clean (111) surface of copper, reaction AlH3(NMe3) → AlH3* + NMe3* (AlH3(NMe3) = trihydrido(trimethylamine)aluminium) at a full inhibitor layer of butanethiol (bound by BuSH → C4H9S* + ½ H2; 6.1 per nm²), surface cell area 1.48 nm² by optB88-vdW//r2SCAN+rVV10 (remark: not checked against measurements; a higher saddle may lie on the way; an unconfirmed saddle; includes a rearrangement of the surface; other bonds change too; the inhibitors move aside, over an unknown barrier) → ΔETS (vs. separated reactants) 2.05 eV, reaction barrier from the adsorbed state 2.44 eV, transition-state energy difference between the inhibited and uninhibited surfaces (inhibited − uninhibited, each at its best site) 2.78 eV
clean (0001) surface of ruthenium, reaction Hf(NMe2)4 → C8H23HfN4* + H* (by C-H scission; Hf(NMe2)4 = tetrakis(dimethylamido)hafnium) at a full inhibitor layer of 1,3-diisopropylimidazol-2-ylidene (bound by IiPr → C9H15N2* + ½ H2; 1.9 per nm²), surface cell area 1.57 nm² by r2SCAN+rVV10 (remark: not checked against measurements) → ΔETS (vs. separated reactants) 0.61 eV, reaction barrier from the adsorbed state 1.37 eV, transition-state energy difference between the inhibited and uninhibited surfaces (inhibited − uninhibited, each at its best site) 4.18 eV
bare TiN(100), reaction [C4H9S]* + GaMe3 → Me* + [C4H9S]GaMe2 (GaMe3 = trimethylgallium) at a full inhibitor layer of butanethiol (bound by BuSH → C4H9S* + ½ H2; 5.6 per nm²), 1.78 nm² cell by r2SCAN+rVV10 (remark: not checked against measurements; from a constrained structure, not a true saddle; the products lie above the transition state; the reference layer relaxed to a lower form; the top may be a constrained point on the way into the layer) → ΔETS (vs. separated reactants) 1.52 eV
amorphous HfO2 with 6.7 OH per nm², reaction [C2H3O2]* + HfCpCl3 → Cl* + [C2H3O2]Hf(C5H5)Cl2* (HfCpCl3 = trichloro(cyclopentadienyl)hafnium) at a full inhibitor layer of acetic acid (bound by AcOH + OH* → C2H3O2* + H2O; 6.7 per nm²), less one molecule per cell,, 1.19 nm² cell by optB88-vdW//r2SCAN+rVV10 (remark: not checked against measurements; an unconfirmed saddle; one patch of a glass that a learned potential made; other bonds change too) → ΔETS (vs. separated reactants) 0.02 eV, reaction barrier from the adsorbed state 1.24 eV